{"compound": "Ra2OSe", "space_group": "P4/nmm, No. 129", "method": "r2SCAN meta-GGA", "total magnetic moment per atom [μ_B/atom]": 0.00}
{"compound": "LiBF4", "space_group": "I41/a, No. 88", "method": "r2SCAN meta-GGA", "total magnetic moment per atom [μ_B/atom]": 0.00}